Computed values

adsorbate-free CoSi₂(111) cut to expose an intact Si-Co-Si sandwich layer, I atom (bonded to Hf; one of 2 alike) of intact adsorbed HfI4, coverage = 0.91/nm2 by RPBE ΔSCF on r²SCAN+rVV10 geometries (remark: its lab check passed, but had no case like this; at best metastable, as a reacted form is lower) → I 3d5/2 BE (vs. E_F, one-point calibration to experiment) 619.39 eV
hydroxylated anatase TiO2(001), with 4.7 terminal OH per nm², I atom (bonded to Hf, and to Ti of the surface; one of 3 alike) of intact adsorbed HfI4, coverage 0.78 per nm² by HSE06 ΔSCF on r²SCAN+rVV10 geometries (remark: its lab check passed, but had no case like this; the real surface's full reconstruction is left out) → binding energy E_b of the iodine 3d5/2 level with respect to the vacuum level of the surface without adsorbates (calibrated to one measured line) 624.82 eV
NH-terminated TiN(111) (1 ML of NH on the sites of the next N layer), I atom (bonded to Hf; accepting an H bond from N; one of 4 alike) of intact adsorbed HfI4, coverage = 1.08/nm2 by PBEsol ΔSCF on r²SCAN+rVV10 geometries (remark: its lab check passed, but had no case like this; an idealized termination) → I 3d5/2 BE (vs. E_F, one-point calibration to experiment) 618.68 eV
Ir(111) slab with a p(2×2) array of O adatoms in threefold fcc positions (¼ monolayer), I atom (in I3Ti; bonded to Ti, and to Ir of the surface; one of 2 alike) of reacted TiI4 (split into I3Ti (on Ir and O) and I (on Ir)), coverage = 0.98/nm2 by r²SCAN ΔSCF on r²SCAN+rVV10 geometries (remark: its lab check passed, but had no case like this; other products may be lower) → I 3d5/2 BE (vs. E_F, one-point calibration to experiment) 618.89 eV
adsorbate-free Cu (111) facet, I atom (bonded to H, and to Cu of the surface) of intact adsorbed HI, coverage = 1.14/nm2 by PBEsol ΔSCF on r²SCAN+rVV10 geometries (remark: its lab check passed, but had no case like this; at best metastable, as a reacted form is lower) → I 3d5/2 BE (vs. E_F, one-point calibration to experiment) 620.72 eV
bare NiSi (010) substrate (Pnma axes, b < a, c), I atom (bonded to Ti, and to Si of the surface) of intact adsorbed TiI4, coverage = 0.89/nm2 by PBEsol ΔSCF on r²SCAN+rVV10 geometries (remark: its lab check passed, but had no case like this; the thin slab distorts; the surface is metastable, as it has a lower form; partly dissociated, with a bond stretched by over 18%; at best metastable, as a reacted form is lower) → I 3d5/2 BE (vs. E_F, one-point calibration to experiment) 619.29 eV
Si(100)-(2×1), with one NH2 and one H on each dimer, and every NH2 on the same side of the row, I atom (bonded to Si) of intact adsorbed SiH2I2, coverage 0.85 per nm² by r²SCAN ΔSCF on r²SCAN+rVV10 geometries (remark: its lab check passed, but had no case like this; at best metastable, as a reacted form is lower) → binding energy E_b of the iodine 3d5/2 level with respect to the vacuum level of the surface without adsorbates (calibrated to one measured line) 624.21 eV